Simulation summary

Formula  Symmetry  Method  Formation enthalpy [eV per atom]
Rb6OTe2  Fm-3m, #225  MS0  -1.10